DFT results

Formula	Symmetry	Case	Theory	Remark	Result
CaF6Mn	R-3	+0.5% biaxial strain in the (0001) plane	WC	-	maximum site-projected spin moment 2.651 Bohr magnetons
NiO3Zr	R-3	+1.5% biaxial strain in the (10-10) plane, other dimensions held	HSE	-	maximum site-projected spin moment 1.764 Bohr magnetons; total energy per atom referenced to zero strain 5.767 meV atom⁻¹; average in-plane stress (tensile positive) 5.227 GPa
CrF5Li2O	Cm	-	TM	-	maximum site-projected spin moment 1.041 Bohr magnetons
Sr2MnZnO2Se2	Cm	-	WC	-	maximum site-projected spin moment 4.197 Bohr magnetons
CoI6Sr2	C2/m	-	M08-SO	-	maximum site-projected spin moment 2.677 Bohr magnetons
BrCoF	P2_1/m	-	rVV10	-	maximum site-projected spin moment 2.491 Bohr magnetons
Ca2LaO6Ru	P-1	on the lattice of Ba2LaRuO6	GGA-PBEsol	-	maximum site-projected spin moment 1.732 Bohr magnetons
Ag2MnS3SeSi	Cm	-	DFT-LDA	-	maximum site-projected spin moment 4.010 Bohr magnetons
F6MnW	R-3	-	r²SCAN	-	maximum site-projected spin moment 4.414 Bohr magnetons
orthorhombic CuGeO3	-	-1% uniaxial strain along [010]	HSE06+D3(BJ)	not the ground state	maximum site-projected spin moment 0.775 Bohr magnetons; total energy per atom referenced to zero strain 1.251 meV atom⁻¹; σ (uniaxial, tension positive) -3.406 GPa
Cl4Fe	Cmmm	-	r2SCANh	-	maximum site-projected spin moment 2.100 Bohr magnetons
CuGe3NiO8	Cm	-2.25% biaxial strain in the (100) plane	HSE	-	maximum site-projected spin moment 1.735 Bohr magnetons; average in-plane stress (tensile positive) -10.84 GPa
NaMoIn2F6	Fm-3m	-	r²SCAN	-	maximum site-projected spin moment 1.965 Bohr magnetons
Cd2ClI5Mn	Cm	+1.5% uniaxial strain along [100]	MVS	-	maximum site-projected spin moment 4.511 Bohr magnetons
F6GaInMn	P312	+3% biaxial strain in the (0001) plane, other dimensions held	HSE	-	maximum site-projected spin moment 4.512 Bohr magnetons; total energy per atom referenced to zero strain 10.78 meV atom⁻¹; average in-plane stress (tensile positive) 3.195 GPa
H6OsY	R-3m	-	r²SCAN	doubtful: the result may have an error that comes from the set-up or the analysis	maximum site-projected spin moment 0.430 Bohr magnetons